## NaGaGeAs<sub>2</sub> (space group No. 160)
r2SCAN+rVV10 results
volume per atom: 22.8 Å³/atom

## LaNiC<sub>2</sub> (space group No. 38)
DFT (r2SCAN) results
r2SCAN resistivity of a square wire of width 8 nm at room temperature: 72.0 uOhm cm

## NaY<sub>2</sub>RuIrH<sub>12</sub> (space group No. 160)
hybrid DFT (HSE06) results
theoretical band gap: 3.65 eV

## ordered W<sub>0.5</sub>Mo<sub>0.5</sub>O<sub>2</sub> (space group No. 113)
r2SCAN+U results
ΔE<sub>f</sub>: -2.10 eV atom⁻¹

## BeP<sub>2</sub>N<sub>4</sub> (space group No. 122)
DFT (r2SCAN) results
rigidity modulus: 185 GPa
modulus of elasticity in tension: 448 GPa

## ordered Cs<sub>2</sub>Te<sub>1.5</sub>S<sub>1.5</sub>(001) surface (space group No. 11)
r2SCAN+rVV10 results
specific surface energy: 0.27 J/m2

## SrCu<sub>2</sub>Al (space group No. 194)
DFT-PBEsol results
ΔE<sub>f</sub>: -0.22 eV atom⁻¹

## LiSi7B6 (space group Cmce), compare: mixture
RPBE results
RPBE equilibrium volume: 14.16 Å³/atom
formation energy computed using the RPBE functional: -0.062 eV atom⁻¹

## Sr<sub>2</sub>TiTaO<sub>6</sub> (space group No. 87), start: r²SCAN
G0W0@r2SCAN results
G_0W_0(r²SCAN) QP spectral weight Z at the Fermi energy: 0.57
reduction in band dispersion at E<sub>F</sub> by G₀W₀ corrections to r²SCAN: 5 %
occupied band width W<sub>occ</sub> (G0W0 starting from r²SCAN): 0.59 eV

## ordered SnSe<sub>0.75</sub>S<sub>0.25</sub> (space group No. 166)
r2SCAN+rVV10 results
rigidity modulus: 17 GPa
modulus of elasticity in tension: 43 GPa

## filled skutterudite BaRu<sub>4</sub>P<sub>12</sub>
DFT (r2SCAN) results
spin polarization of the current (negative for minority spin): 0.00 %
minimum plasma energy ħω_p over all directions: 1.73 eV
largest principal plasma frequency: 1.73 eV
product of bulk resistivity and electron mean free path: 56.5 10⁻¹⁶ Ω m²
product of bulk resistivity and mean free path along the most favourable axis: 56.5 10⁻¹⁶ Ω m²
resistivity scaling figure of merit ρ<sub>0</sub> × λ (worst axis): 56.5 10⁻¹⁶ Ω m²

## Ta<sub>5</sub>AlSb<sub>2</sub>(101) surface (space group No. 140)
r2SCAN+rVV10 results
specific surface energy: 1.95 J/m2